Calculated properties

RPBE ΔSCF on r2SCAN+rVV10 geometries predicts that a surface W atom (bonded to 10 W, and to N of the adsorbate; 0.1 Å above the adsorbate-free surface's top heavy atom) beside intact adsorbed NH3 on bare W(110) (coverage 0.88 per nm²) (remark: its lab check passed, but had no case like this) has a W 4f7/2 core-level binding energy relative to EF (calibrated against one experimental peak) of 31.33 eV and a XPS chemical shift of W 4f7/2 from the substrate component of -0.06 eV.